homoepitaxial growth of Ag on Ag(100) at 330 K with a flux of 2 ML s⁻¹; PBE barriers and bonds in kinetic Monte Carlo; log10 of the islands per cm²: 12.54; seed left bare at 1 ML: 8.28 %
homoepitaxial growth of Rh on Rh(100) at 570 K with a flux of 0.05 ML s⁻¹; PBE barriers and bonds in kinetic Monte Carlo; log10 of the islands per cm²: 12.46; seed left bare at 1 ML: 11.6 %
Pd on Pd(100) at −2% strain, at 358 K and 0.001 ML/s; PBE barriers and bonds in kinetic Monte Carlo; log10 of the islands per cm²: 12.23; seed left bare at 1 ML: 13.6 %
Pd overlayer formed on Rh(100) at T = 450 K and F = 0.125 ML s⁻¹; PBE barriers and bonds in kinetic Monte Carlo; log10 of the islands per cm²: 12.34; seed left bare at 1 ML: 10.6 %